Calculated properties

trigonal Pt2Ga3 [P-3m1] was studied in PBEsol, where its DOS near E_F (about ±0.4 eV) equals 0.224 states/eV per atom. Within PBE, the (010) surface of TiB [Pnma] (6.1 Å film) is found to have a DOS near E_F (about ±0.2 eV) of 0.672 states/eV per atom. tetragonal MgAs2O6 [P4_2/mnm] was studied in HSE06@PBE, where its computed minimum direct band gap equals 2.436 eV. A slab model of the (010) surface of ordered TaAs0.5P0.5 (t_film ≈ 8 Å, surface ∥ parent {100}_tet, Bi replacing the outermost As) was studied in r2SCAN+SOC, where its work function φ equals 4.39 eV. Within r2SCAN, a neutral missing N atom (next to 4 V and 2 W) in orthorhombic VW2N3 [Amm2] (vs. pure elements, 30 atoms/cell) is found to have an E_form of 1.87 eV. Within HSE03, rhombohedral Sc2In2AlN5 [R3m] is found to have a computed band gap of 2.78 eV. A neutral Ga interstitial in Ga2AlP2As [P3m1] (24-atom cell, from the pure elements) was studied in PBE (remark: doubtful: it includes the strain energy of another functional's geometry), where its E_form equals 3.55 eV. Within PBEsol, Sn replacing Al (site 2 of 4) in trigonal Al4Te2SeS [P3m1] (1 in every 16 substituted) is found to have a computed largest energy gap near the Fermi level of 0.552 eV and a computed ε(lowest unoccupied) − ε(highest occupied) of 0.000 eV. a (11-20)-oriented rhombohedral ScHgGaO4 surface [R3m] (8.3 Å thick film) was studied in SevenNet-0 (machine-learned potential), where its surface energy per unit area equals 0.55 J m⁻². Within PET-OMat-S (machine-learned potential), a neutral missing N atom (site 4 of 4) in trigonal Sc2InN3 [P-3m1] (vs. pure elements, 36 atoms/cell) is found to have an E_form of 1.19 eV. Within PBE, the (11-20) surface of AlInO3 [R3c] (5.2 Å film) is found to have a nearest-neighbor distance averaged over all atoms of 1.928 angstrom, a slab thickness d between the centres of the outermost atoms of 4.379 angstrom and a minimum interatomic distance of 1.846 angstrom. Within MACE-MPA-0 (machine-learned potential), neutral antisite Al on the Ni sublattice in cubic RuCoNiAl [F-43m] (vs. pure elements, 32 atoms/cell) is found to have an E_form of -1.69 eV.